First-principles data

According to r²SCAN, calcite-type GaBO3 has a mass per unit volume of 4.96 g/cm^3, an energy above the convex hull of competing phases of -29 meV atom⁻¹ and a cohesion energy of 5.82 eV atom⁻¹.

At the r²SCAN level, Ca2Cu9Au (Cmmm) shows a mass per unit volume of 7.69 g/cm^3, an energy above the convex hull of competing phases of 28 meV atom⁻¹, a cohesion energy of 3.72 eV atom⁻¹ and a N(EF) of 0.36 per eV per atom.

According to r²SCAN, cubic Nb3MoC4 (Pm-3m) has a mass per unit volume of 7.96 g/cm^3, a cohesion energy of 7.35 eV atom⁻¹ and a N(EF) of 0.422 per eV per atom.

Experiment gives Fe4N (Pm-3m) a density of 7.21 g/cm³ (roaldite, γ'). According to r²SCAN, γ′-Fe4N (Pm-3m) has a mass per unit volume of 7.24 g/cm^3, an energy above the convex hull of competing phases of 21 meV atom⁻¹, a cohesion energy of 4.75 eV atom⁻¹ and a N(EF) of 0.48 per eV per atom.

According to r²SCAN, rhombohedral LaFe6Pd2TlSb24 (R-3) has a mass per unit volume of 8.09 g/cm^3, an energy above the convex hull of competing phases of 23 meV atom⁻¹ and a cohesion energy of 3.17 eV atom⁻¹.

At the PBEsol level, trigonal Li2LaScCd2Sb4 (P-3m1) shows a mass per unit volume of 5.81 g/cm^3 and a N(EF) of 0.04 per eV per atom.

According to r2SCAN+rVV10, orthorhombic TlRuI3 (Pnma) has a mass per unit volume of 7.31 g/cm^3, an energy above the convex hull of competing phases of 55 meV atom⁻¹ and a cohesion energy of 2.97 eV atom⁻¹.

At the r²SCAN level, half-Heusler ErNiSb (F-43m) shows a mass per unit volume of 9.38 g/cm^3.

According to r²SCAN, orthorhombic Hf3Co (Cmcm) has a mass per unit volume of 12.87 g/cm^3, an energy above the convex hull of competing phases of 49 meV atom⁻¹, a cohesion energy of 6.11 eV atom⁻¹ and a N(EF) of 0.97 per eV per atom.

At the r2SCAN+rVV10 level, orthorhombic CsCuZrSe3 (Cmcm) shows a mass per unit volume of 5.50 g/cm^3, an energy above the convex hull of competing phases of -87 meV atom⁻¹ and a cohesion energy of 4.50 eV atom⁻¹.

At the r²SCAN level, cubic K2TaSbO6 (Fm-3m) shows a mass per unit volume of 6.31 g/cm^3, an energy above the convex hull of competing phases of 13 meV atom⁻¹ and a cohesion energy of 5.27 eV atom⁻¹.

According to r²SCAN, monoclinic K2HgZn2GeTe6 (C2/c) has a mass per unit volume of 4.96 g/cm^3, an energy above the convex hull of competing phases of 19 meV atom⁻¹ and a cohesion energy of 2.48 eV atom⁻¹.